crystal	symmetry	case	theory	remark	result
Fe9Ga2Al	I4/mmm, #139	-	PET-OMat-S (machine-learned potential)	-	formation energy -0.12 eV/atom
Ba3Ru2O7	I4/mmm, #139	-	MACE-MPA-0 (machine-learned potential)	-	volume 14.9 Å³/atom
MnP-type PtGe	Pnma	-	LDA (VWN)+SOC	-	density of states within about 0.2 eV of the Fermi level 0.269 states/eV per atom
TiSSe	-	sheet	PBE	-	mean distance to the nearest neighbour 2.461 Å; height between the outermost atoms 3.208 Å; lattice constant a 3.464 Å; lattice constant b 18.06 Å; mean distance from the Ti site to its 6 nearest neighbours 2.498 Å
monoclinic AlNbO4	C2/m	+5.4% shear strain between [001] and [010]	PBEsol	doubtful	hole mass (harmonic mean over directions) 2.737 m_e
Pb3C2Ge	Cmc21, #36	at 8 gigapascals	PBEsol	-	longest distance from C to its first shell of neighbours 2.291 Å; change in volume -9.460 %
Ni3Si	Pm-3m	-	PBEsol	-	mean Fermi velocity 1.676 10⁵ m/s
In2AlGaMg2O8	Pm	+1% uniaxial strain along [001]	LDA	doubtful	hole mass (harmonic mean over directions) 2.772 m_e
SnPtSe4	P-3m1	-	PBE+D3(BJ)	-	density 7.737 g/cm³; mean distance to the nearest neighbour 2.631 Å; lattice constant a 3.812 Å; lattice constant c 10.74 Å; mean distance from the Sn site to its 6 nearest neighbours 2.726 Å
Na2Ba2H3F3	P-4m2, #115	-	PBEsol+D3(BJ)	doubtful	hole mass (harmonic mean over directions) 1.971 m_e
Pd2TeSe3	P21	-	MACE-MPA-0 (machine-learned potential)	-	volume 21.6 Å³/atom
InGaSSe	P-6m2, #187	-	LDA	-	hole mass (harmonic mean over directions) 0.368 m_e
hcp Ir	P63/mmc, #194	under biaxial strain of -1% in the (0001) plane	PBEsol	-	lowest optical phonon at the zone centre (negative if imaginary) 126.8 cm⁻¹
ordered W0.5Mo0.5O3	P4cc, #103	under biaxial strain of -0.5% in the (100) plane	PBE	-	calculated band gap 0.81 eV
cubic perovskite CsGeCl3	-	-	optB88-vdW	-	electron effective mass 0.19 m_e
GaAlNSb	R3m, #160	-	rVV10	-	formation energy -0.10 eV/atom